Calculated properties

[r²SCAN+rVV10] hydroxylated (101) face of α-cristobalite SiO2 with 4.9 OH nm⁻² present as single silanols, band of the O-H stretch of OH bonded to Si (mixed with the O-H stretch of weakly hydrogen-bonded OH bonded to Si; the lower in wavenumber of 2 such; one mode per cell) at the reacting site before the step La-O-H* + HfCl4 → La-O-HfCl3* + HCl (earlier: LaCp3 binds at O-H and loses Cp as CpH, then H2O replaces the grafted group's Cp with OH, releasing CpH (twice)), slab model with a cell area of 1.6 nm² (remark: such values missed their lab check in r2SCAN+rVV10; other bonds also changed, which the equation doesn't show): harmonic wavenumber = 3763 cm-1, harmonic wavenumber with D in place of H = 2741 cm-1
[DFT-PBEsol] Cl/Si(001)-(2×1) (fully covered apart from the reacting sites), band of the bend of SiH bonded to two Cl and Si (the lower in wavenumber of 2 such; one mode per cell) at the reacting site after the step SiHCl3(g) → SiHCl2* + Cl* (at the two atoms of one dimer (bare Si and bare Si)), slab model with a cell area of 2.4 nm² (remark: the product may have lower forms): harmonic wavenumber = 708 cm-1
[PBEsol at r²SCAN's lattice] rutile GeO2 (P42/mnm), vacancy of O next to interstitial H, charge +1, C2v symmetry, local vibrational mode: the 3rd highest of 3 (remark: the H fills the vacancy): harmonic wavenumber = 873 cm-1
[rev-vdW-DF2] hydroxyl-bearing (111) face of In2O3 (bixbyite structure) with 3.4 OH per nm² in bridging sites, band of the symmetric Mo-O stretch of O bonded to In and Mo (one mode per cell) at the reacting site after the step O-H* + MoO2Cl2 → O-MoO2Cl* + HCl, slab model with a cell area of 1.8 nm² (remark: such values missed their lab check in r2SCAN+rVV10; the product may have lower forms): harmonic wavenumber = 934 cm-1
[rev-vdW-DF2] H-passivated Si0.5Ge0.5(100)-2×1 surface with one H atom per dimer atom, band of the umbrella of CH3 bonded to N (3 modes per cell) at the reacting site after the step Si-H* + Hf(NEtMe)4 → Si-Hf(NEtMe)3* + HNEtMe, slab model with a cell area of 1.2 nm² (remark: one random arrangement of the alloy; the product may have lower forms): harmonic wavenumber (intensity-weighted mean) = 1398 cm-1
[r²SCAN+rVV10] Ge(100)-p(2×2) (clean, buckled dimers), band of the N-C stretch of CH2 bonded to C and N (2 modes per cell) at the reacting site after the step Hf(NEtMe)4 → Hf(NEtMe)3* + NEtMe*, slab model with a cell area of 1.3 nm² (remark: the product may have lower forms): harmonic wavenumber (intensity-weighted mean) = 844 cm-1, harmonic wavenumber with D in place of H = 722 cm-1
[rev-vdW-DF2] bare Mo(110), band of the rock of CH3 bonded to C (mixed with the skeletal bend at CH bonded to two C and N; skeletal bend at N bonded to two C and two Mo; the 6th highest in wavenumber of 8 such; one mode per cell) at the reacting site after the step SiH3(NiPr2) → SiH3* + NiPr2*, 1.1 nm² cell (remark: such values missed their lab check in r2SCAN+rVV10; the product may have lower forms): harmonic wavenumber = 439 cm-1
[r²SCAN+rVV10] β-Si3N4(0001) with 6.0 NH2 and 6.0 NH per nm², band of the wag of CH2 bonded to two C (mixed with the bend of CH bonded to two C and Ru; C-C stretch of CH bonded to two C and Ru; one mode per cell) at the reacting site after the step N-H* + Ru(EtCp)(dmpd) → N-Ru(EtCp)* + Hdmpd (dmpd = 2,4-dimethylpentadienyl), 1.5 nm² cell (remark: such values missed their lab check in r2SCAN+rVV10; the product may have lower forms): harmonic wavenumber = 1333 cm-1
[PBEsol at r²SCAN's lattice] cubic C (Fd-3m), substitutional tin dopant paired with a substitutional oxygen dopant (SnC–OC), charge -2, C1 but nearly Cs symmetry, local vibrational mode: the only one found about its light atoms, mainly a stretch of C-O: harmonic wavenumber = 1614 cm-1
[DFT (r2SCAN)] wurtzite OZn, silicon-on-zinc substitution paired with a magnesium-on-zinc substitution (SiZn–MgZn), charge +2, Cs symmetry, local vibrational mode: the 6th highest of 9 found about its light atoms, mainly a stretch of O-Mg, in a phonon gap (remark: its lab check passed, but had no case like this; further local modes may be missing): harmonic wavenumber = 346 cm-1, harmonic wavenumber (³⁰Si in place of ²⁸Si at the defect's Si) = 346 cm-1, harmonic wavenumber (²⁶Mg in place of ²⁴Mg at the defect's Mg) = 342 cm-1
[rev-vdW-DF2] clean (0001) surface of ruthenium, band of the Si-F stretch of F bonded to Ru and Si (mixed with the Si-F stretch of F bonded to Si; one mode per cell) at the reacting site before the step F* + SiF3* → SiF4 (earlier: SiF4 dissociates at its bond to F), slab model with a cell area of 1.0 nm² (remark: such values missed their lab check in r2SCAN+rVV10): harmonic wavenumber = 689 cm-1
[r²SCAN+rVV10] Ir(111), with a quarter layer of O in fcc hollows (2×2), band of the umbrella of CH3 bonded to Pt (the lower in wavenumber of 2 such; 2 modes per cell) at the reacting site after the step Pt(MeCp)Me3 → C9H15Pt* + H* (Pt(MeCp)Me3 dissociates at a C-H bond of the ring's methyl), 1.0 nm² cell (remark: such values missed their lab check in r2SCAN+rVV10; the product may have lower forms): harmonic wavenumber (intensity-weighted mean) = 1236 cm-1, harmonic wavenumber with D in place of H = 948 cm-1
[rev-vdW-DF2] clean (111) surface of copper, band of the antisymmetric Cu-O stretch of O bonded to three Cu (2 modes per cell) at the reacting site after the step MoO2Cl2 → MoOCl2* + O*, slab model with a cell area of 0.9 nm² (remark: such values missed their lab check in r2SCAN+rVV10; the product may have lower forms): harmonic wavenumber (intensity-weighted mean) = 418 cm-1
[rev-vdW-DF2] clean (111) surface of aluminum, band of the antisymmetric C-H stretch of CH3 bonded to Si (the lower in wavenumber of 2 such; 4 modes per cell) at the reacting site after the step SiMe3(NMe2) → SiMe3* + NMe2*, slab model with a cell area of 1.1 nm² (remark: such values missed their lab check in r2SCAN+rVV10; the product may have lower forms): harmonic wavenumber (intensity-weighted mean) = 2982 cm-1
[DFT (r2SCAN)] wurtzite GaN (P63mc), phosphorus-on-nitrogen substitution paired with a beryllium-on-gallium substitution (PN–BeGa), charge 0, Cs symmetry, local vibrational mode: the 2nd highest of 6, mostly of atoms other than the defect's Be, in a phonon gap (remark: its lab check passed, but had no case like this): harmonic wavenumber = 451 cm-1
[DFT-PBEsol] amorphous InGaZnO4 with 6.9 OH per nm², band of the Mo-O stretch of O bonded to Ga and Mo (mixed with the Ga-O stretch of O bonded to Ga and Mo; bend of OH bonded to two Zn; one mode per cell) at the reacting site before the step O-MoO2Cl* + H2O → O-MoO2(OH)* + HCl (earlier: MoO2Cl2 binds at O-H and loses Cl as HCl), 1.2 nm² cell (remark: such values missed their lab check in r2SCAN+rVV10; one small patch, and a learned potential made the glass): harmonic wavenumber = 824 cm-1
[PBEsol at r²SCAN's lattice] alpha-OSn, interstitial hydrogen (H_i), charge +1, C1 but nearly Cs symmetry, local vibrational mode: the highest of 3, mainly a stretch of O-H (remark: the structure may be metastable in r2SCAN): harmonic wavenumber = 3135 cm-1
[HSE06 at r²SCAN's lattice] wurtzite AlN, scandium-on-aluminum substitution paired with a boron-on-aluminum substitution (ScAl–BAl), charge 0, C1 symmetry, local vibrational mode: the highest of 2, mainly a stretch of N-B, in a phonon gap (remark: its lab check passed, but had no case like this): harmonic wavenumber = 619 cm-1
[RPBE at r²SCAN's lattice] zinc-blende GaAs (F-43m), O on As's site next to interstitial H, charge +2, Cs symmetry, local vibrational mode: the 2nd highest of 5, a bend or wag of H across its bond to O: harmonic wavenumber (64-site cell, one k-point) = 949 cm-1
[PBEsol at r²SCAN's lattice] zinc-blende SeZn, indium-on-zinc substitution paired with an aluminum-on-zinc substitution (InZn–AlZn), charge 0, Cs symmetry, local vibrational mode: the 2nd highest of 3: harmonic wavenumber (64-site cell, one k-point) = 325 cm-1
[HSE06 at r²SCAN's lattice] HfZrO4 (Pc), C on O's site next to Si on Hf's site, polar orthorhombic phase, Hf and Zr in alternate (001) planes, charge +2, at a 4-fold site of O, C1 symmetry, local vibrational mode: the highest of 3 (remark: its lab check passed, but had no case like this): harmonic wavenumber = 1025 cm-1
[DFT-PBEsol] hydroxylated m-HfO2(-111) surface (OH coverage: 2.3 nm⁻² terminal, 2.3 nm⁻² bridging), band of the bend of OH bonded to two Hf (the 3rd highest in wavenumber of 5 such; 2 modes per cell) at the reacting site after the step O-H* + TiCl4 → O-TiCl3* + HCl, slab model with a cell area of 1.3 nm² (remark: such values missed their lab check in r2SCAN+rVV10; the product may have lower forms): harmonic wavenumber (intensity-weighted mean) = 988 cm-1
[DFT (r2SCAN)] zinc-blende GaP (F-43m), silicon-on-gallium substitution paired with a magnesium-on-gallium substitution (SiGa–MgGa), charge 0, Cs symmetry, local vibrational mode: the 2nd highest of 4 found about its light atoms: harmonic wavenumber = 458 cm-1, harmonic wavenumber (64-site cell, one k-point) = 454 cm-1, harmonic wavenumber (³⁰Si in place of ²⁸Si at the defect's Si) = 450 cm-1
[r²SCAN+rVV10] NH-terminated TiN(111), with NH occupying all the next-layer N sites, gain peak (mostly the N-H stretch of weakly hydrogen-bonded NH bonded to three Ti) in the infrared difference spectrum (after less before, reacting groups only, field normal to the surface, 20 cm-1 line width) of the step N-H* + MoO2Cl2 → N-MoO2Cl* + HCl, slab model with a cell area of 0.9 nm² (remark: such values missed their lab check in r2SCAN+rVV10; an idealized termination; the product may have lower forms): harmonic wavenumber = 3467 cm-1